Simulation summary

a free-standing (101) slab of tetragonal (P42/nmc) Hf$_{0.5}$Zr$_{0.5}$O$_2$ with 5 cation layers (3.6 x 3.6 x 5.2 Å reference cell for hkl, interleaved Hf and Zr planes, top and bottom surfaces each with 5 H$_2$O adsorbed per 45 Å² cell) was studied in PBEsol on r2SCAN+rVV10 geometries (remark: not checked against measurements; it may have no barrier to the lower form; only metastable), where its E$_{rel}$ w.r.t. monoclinic P21/c bulk and H$_2$O(g) at 0 K equals -66.1 meV per cation.